r2SCAN+rVV10 run on amorphous HfO2 with 6.7×10¹⁴ OH/cm², reaction HfCl4 → HfCl3* + Cl* at a full inhibitor layer of benzoic acid (bound by PhCOOH + OH* → C7H5O2* + H2O; 5.0 per nm²), less one molecule per cell,, 1.19 nm² of surface per supercell (remark: not checked against measurements; one patch of a glass that a learned potential made; the top may be a constrained point on the way into the layer) finished: TS energy relative to separated reactants = 0.17 eV, change in transition-state energy due to the inhibitor (inhibited − uninhibited, most favorable site on each) = 2.45 eV
r2SCAN+rVV10 run on bare (111) face of copper, reaction [C4H9S]* + CoCp(CO)2 → [C4H9S]Co(C5H5)(CO)* + CO (CoCp(CO)2 = dicarbonyl(cyclopentadienyl)cobalt) at a full inhibitor layer of butanethiol (bound by BuSH → C4H9S* + ½ H2; 6.1 per nm²), less one molecule per cell,, 1.48 nm² of surface per supercell (remark: not checked against measurements; the top may be a constrained point on the way into the layer) finished: TS energy relative to separated reactants = 1.49 eV, activation barrier relative to the adsorbed state = 1.99 eV
rev-vdW-DF2//r2SCAN+rVV10 run on bare (110) face of tantalum, reaction Ru(tmm)(CO)3 → C7H5O3Ru* + H* (by C-H scission; Ru(tmm)(CO)3 = tricarbonyl(trimethylenemethane)ruthenium), 1.23 nm² of surface per supercell (remark: r2SCAN+rVV10 missed its lab check on barriers) finished: TS energy relative to separated reactants = -6.43 eV
optB88-vdW//r2SCAN+rVV10 run on clean distorted cubic-phase TaN(100), reaction HfCp(NMe2)3 → Hf(C5H5)(NMe2)2* + NMe2* (HfCp(NMe2)3 = (cyclopentadienyl)tris(dimethylamido)hafnium), 1.54 nm² of surface per supercell (remark: r2SCAN+rVV10 missed its lab check on barriers; a structure isn't fully relaxed; its electronic state is in doubt; the ideal slab's distortion is peculiar to this cell) finished: TS energy relative to separated reactants = -2.68 eV
r2SCAN+rVV10 run on wurtzite CoO(0001) with 5.7 bridging OH per nm² (a model of native cobalt oxide), reaction O-[C6H11]* + Ru(EtCp)2 → O-Ru(EtCp)* + [C6H11]EtCp* (Ru(EtCp)2 = bis(ethylcyclopentadienyl)ruthenium) at a full inhibitor layer of 3-hexyne (bound by hexyne + H* → C6H11*; 2.8 per nm²), less one molecule per cell,, 1.40 nm² of surface per supercell (remark: not checked against measurements; a higher saddle may lie on the way; an unconfirmed saddle) finished: TS energy relative to separated reactants = 2.42 eV, activation barrier relative to the adsorbed state = 3.35 eV
optB88-vdW//r2SCAN+rVV10 run on bare (0001) face of ruthenium, reaction CoCp2 → C10H9Co* + H* (by C-H scission; CoCp2 = bis(cyclopentadienyl)cobalt) at a full inhibitor layer of aniline (bound by aniline → C6H6N* + ½ H2; 1.9 per nm²), less one molecule per cell,, 1.57 nm² of surface per supercell (remark: not checked against measurements) finished: TS energy relative to separated reactants = -1.00 eV, activation barrier relative to the adsorbed state = 0.25 eV, change in transition-state energy due to the inhibitor (inhibited − uninhibited, most favorable site on each) = 0.29 eV, reaction energy to the adsorbed products, relative to the separated reactants = -1.92 eV
r2SCAN+rVV10 run on hydrogen-passivated Si0.5Ge0.5(100)-(2×1) surface with a single H on every dimer atom, reaction MoOCl4 → MoOCl3* + Cl* (opening one of the surface's Si-Ge bonds), 1.22 nm² of surface per supercell (remark: this method missed its lab check on barriers; a lower path may exist; a spin crossing wasn't calculated; a structure isn't fully relaxed; its electronic state is in doubt; one random arrangement of the alloy; other bonds change too) finished: TS energy relative to separated reactants = 0.00 eV
r2SCAN+rVV10 run on TiN(100) (clean surface), reaction Ru(tmm)(CO)3 → Ru(tmm)(CO)2* + CO* (Ru(tmm)(CO)3 = tricarbonyl(trimethylenemethane)ruthenium) at a full inhibitor layer of octylphosphonic acid (bound by OctPO3H2 → PC8H18O3* + ½ H2; 5.0 per nm²), less one molecule per cell,, 1.78 nm² of surface per supercell (remark: not checked against measurements; from a constrained structure, not a true saddle) finished: TS energy relative to separated reactants = 2.95 eV, change in transition-state energy due to the inhibitor (inhibited − uninhibited, most favorable site on each) = 3.72 eV